Simulation summary

Formula & Case & Functional & Remark & Mean Ga 2p core-level binding-energy shift over 24 Ga sites (relative to the Ga mean in the defect-free film) [eV] & Minimum Ga 2p core-level shift (CLS) across 24 Ga sites, referenced to the mean Ga binding energy in the defect-free film [eV] & Ga 2p binding energy minus its mean over Ga atoms in the defect-free film, highest of 24 sites where the atom in question is Ga [eV] & Site-to-site variation (1σ) in the Ga 2p core-level shift across the 24 sites where the atom in question is Ga [eV] & Mean Zn 2p core-level binding-energy shift over 15 Zn sites (relative to the Zn mean in the defect-free film) [eV] & Minimum Zn 2p core-level shift (CLS) across 15 Zn sites, referenced to the mean Zn binding energy in the defect-free film [eV] \\
\hline
amorphous InGaZnO$_4$ with a low mass density of 5.24 g cm⁻³ & metal with a share of the trapped electrons at an O vacancy (charge 0) & r2SCAN ΔSCF & not checked against measurements; a learned potential made the glass; some sites aren't minima in HSE06; some sites include a lasting rearrangement of the glass & -0.33 & -0.69 & 0.16 & 0.25 & 0.13 & -0.48 \\